| Compound | Symmetry | System | Theory | non-dissociative H$_{2}$ adsorption energy with the r2SCAN functional [eV] |
|---|---|---|---|---|
| Sc$_{2}$V$_{4}$O$_{9}$ | P$\bar{3}$c1 | (01$\bar{1}$2) surface plane | r²SCAN | -0.26 |
| Nb$_{5}$Se$_{4}$ | I4/m | (110) surface plane | r²SCAN | -0.27 |
| Ba$_{2}$GeSiN$_{4}$ | Cmc2$_{1}$ | (010) surface plane | r²SCAN | -0.12 |
| Sc$_{2}$O | P$\bar{3}$m1 | (01$\bar{1}$1) surface plane | r²SCAN | -0.13 |
| BiScSe | P4/nmm | (001) surface plane | r²SCAN | -0.15 |
| Ni2SnSb | P-6m2 | (11-22) surface | r²SCAN | -0.26 |
| CrB-type scandium monosilicide | - | (010) surface plane | r²SCAN | -0.19 |
| ScTaC2 | I41/amd | (100) surface | r²SCAN | -0.13 |
| GeIrO4 | Cmmm | (010) surface | r²SCAN | -0.09 |
| ScAl$_{13}$As$_{14}$ | R3 | (41$\bar{5}$0) surface plane | r²SCAN | -0.24 |
| Pr3Tb3Al2Br6 | Fmmm | (100) surface | r²SCAN | -0.30 |
| orthorhombic perovskite lanthanum gallate | - | (010) surface plane | r²SCAN | -0.12 |
| barium metavanadate (BaV$_{2}$O$_{6}$) | C222 | (001) surface plane | r²SCAN | -0.11 |
| Al$_{7}$RhO$_{12}$ | P$\bar{1}$ | (110) surface plane | r²SCAN | -0.94 |
| LiNiBi | F$\bar{4}$3m | (110) surface plane | r²SCAN | -0.42 |
| cubic barium zirconate | - | (110) surface plane | r²SCAN | -0.16 |